According to PBEsol ΔSCF on r²SCAN+rVV10 geometries, a C atom (in C6H7; bonded to H and 2 C, and to Ti of the surface; one of 4 alike) of reacted Pt(MeCp)Me3 (split into C3H9Pt (on Si and Ti) and C6H7 (on Ti)) on bare C54-TiSi2(001) (coverage 0.64 per nm²) (remark: not checked against measurements; the thin slab distorts; the surface is metastable, as it has a lower form; other products may be lower) has a core-level C 1s binding-energy shift (relative to C bonded to H, 2 C and Pt in gaseous Pt(MeCp)Me3, a mean over 4 such atoms, after adding the adsorbate-free surface's work function) of -1.90 eV.
At the r²SCAN+rVV10 level, a short-circuited Cr(001)/PbZr0.5Ti0.5O3(001)/Cr(001) capacitor with a tetragonal P4mm film (16 cation planes thick, ending in (Zr,Ti)O2 below and PbO above, ordered alloy, bcc Cr strained to fit the film, abrupt single-domain model, polarized toward the top interface) (remark: not checked against measurements; sensitive to spin) shows an out-of-plane electric field E_film (negative if opposed to the polarization P) of -0.5 MV/cm.
According to rev-vdW-DF2, the band of the rock of CH3 bonded to N (mixed with the antisymmetric deformation of CH3 bonded to N; Si-N stretch of N bonded to two C and Si; the highest in wavenumber of 4 such; one mode per cell) at the reacting site after the step Hf-O-H* + SiH(NMe2)3 → Hf-O-SiH(NMe2)2* + HNMe2 (earlier: HfCl4 binds at O-H and loses Cl as HCl, then H2O replaces the grafted group's Cl with OH, releasing HCl (three times)) on (101)-oriented alpha-cristobalite SiO2 with 4.9 Q3 Si-OH surface sites per nm² (1.6 nm² cell) (remark: such values missed their lab check in r2SCAN+rVV10; the product may have lower forms) has a harmonic frequency of 1292 cm^-1.
According to r²SCAN ΔSCF on HSE06 geometries, an O atom (bonded to 3 Si at 1.73 to 1.84 Å; 4.6 Å from the defect's centre; 0.7 Å into the amorphous Si4O5N2 from the interface) at an O vacancy (charge +1; spin moment 1 μB; 4.7 Å into the amorphous Si4O5N2 from the interface) in a stack of Si4O5N2-on-silicon system with (001) substrate orientation (remark: atoms' shifts narrowly missed their lab check; one small model of the interface; the mean of any spin-split line; atoms move off their sites; a bond of the stack has broken) has an O 1s chemical shift from the average binding energy in the bulk-like region of the amorphous Si4O5N2 in the absence of the defect of 1.57 eV.